formula & space group & system & functional & result & measured \\
\hline
OsPtO$_{4}$ & Cmmm & (010)-oriented surface, 9.7 Å slab & RPBE & density of states within about 0.2 eV of the Fermi energy 0.859 states/eV per atom & - \\
GaAlSb2 & Cm & - & PBE & density of states within about 0.2 eV of the Fermi energy 0.407 states/eV per atom & - \\
Sb$_{2}$STe$_{2}$ & P3m1 & V$_{\mathrm{Te}}^{×}$ defect (site 2 of 6), simulation box of 45 atoms & PBE+D3(BJ) & mean outward relaxation of the nearest neighbours around the defect -0.176 Å; maximum atomic displacement in the host lattice 0.324 Å & - \\
Si$_{4}$Ge$_{3}$C & P$\bar{4}$3m & - & LDA & density of states within about 0.4 eV of the Fermi energy 0.078 states/eV per atom; ΔH$_{mix}$ relative to SiGe (F$\bar{4}$3m) and SiC (F$\bar{4}$3m) 265.3 meV per atom & - \\
indium phosphide & - & film, in (110) orientation,, thickness ≈ 8 Å, Al substituted for the outermost In & PBE & workfunction 5.0 eV & - \\
FeCoPt$_{2}$ & Cmmm & - & LDA & density of states within about 0.4 eV of the Fermi energy 1.148 states/eV per atom; spin polarisation of the electronic states near the Fermi level -36.33 %; maximum atom-resolved spin moment 2.780 Bohr magnetons & - \\
orthorhombic tridymite (silica) & C222$_{1}$ & (110)-oriented surface, 4.4 Å slab & HSE06@PBE & E$_{vac}$ − E$_{CBM}$ 2.5 eV & SiO2 (phase not stated): electron affinity = 0.9 eV \\
ordered Hf$_{0.5}$Ti$_{0.5}$SSe & P3m1 & Te$_{\mathrm{S}}$ defect (next to 3 Hf), site fraction 1/8 & r2SCAN & computed gap between the highest occupied and lowest unoccupied levels 0.184 eV & - \\
K$_{4}$ZnCSe & R3m & - & r2SCAN+SOC & computed smallest direct gap 0.276 eV & - \\
B1 lithium chloride & - & - & PBE & computed E$_{g}$ 6.4 eV & band gap = 9.4 eV (NaCl structure) \\
PbSnSSe & R3m & (11$\bar{2}$0)-oriented surface, 4.2 Å slab & HSE06@PBE & computed smallest direct gap 2.016 eV & - \\
ordered Cd$_{0.5}$Hg$_{0.5}$S$_{0.5}$Se$_{0.5}$ & R3m & Hg$_{\mathrm{Cd}}^{×}$ defect, simulation box of 28 atoms & PBE & mean outward relaxation of the nearest neighbours around the defect 0.021 Å; maximum atomic displacement in the host lattice 0.022 Å & - \\